{"compound": "a-InGaZnO4 (cooling rate 3 K/ps)", "system": "In atom (neighbours O at 2.07, 2.10, 2.15, 2.19, 2.32 and 2.39 Å; nearest metal In at 3.20 Å; 3.29 Å from the defect) at interstitial H (charge 0; as H on metal; nearest metals Zn at 1.7 Å, Zn at 1.7 Å, Ga at 2.8 Å, In at 3.1 Å and In at 3.2 Å)", "method": "r2SCAN", "remark": "a learned potential made the glass; the structure isn't a minimum in HSE06; this form is never the stable one in HSE06", "atomic s spin population ρs in the PAW sphere [electrons]": -0.001, "p-electron spin moment of the atom within its PAW sphere [electrons]": -0.002, "d component of the site-projected spin magnetisation (PAW sphere) [electrons]": 0.001}